compound & system & method & remark & defect magnetic moment μ in the q = +1 state [μ_B] \\
\hline
rhombohedral perovskite AlLaO$_{3}$ & Ca$_\text{La}$-Ca$_\text{La}$ complex & DFT-HSE06 & the host may rearrange around Ca_La–Ca_La(+1); a lower state of Ca_La–Ca_La(+1) may be missing & 1 \\